rock-salt SrO (Fm-3m) by PBEsol -> highest zone-centre mode frequency (LO/TO splitting included) 459 cm^-1, zone-center LO phonon frequency 459 cm^-1 [measured: zone-centre LO phonon 487 cm⁻¹ (approximate, from high-frequency cut-off, second-order Raman)]
tetragonal bismuth(III) oxybromide (P4/nmm) by PBE (remark: it relaxed far from the starting structure) -> highest zone-centre mode frequency (LO/TO splitting included) 493 cm^-1
beryllium (Be) (P6₃/mmc) by optB88-vdW (remark: the same as without the splitting, since it has no polar mode) -> highest zone-centre mode frequency (LO/TO splitting included) 680 cm^-1
strontium iron arsenide (SrFe₂As₂) (I4/mmm) by RPBE (remark: the same as without the splitting, since it is a metal in RPBE) -> highest zone-centre mode frequency (LO/TO splitting included) 257 cm^-1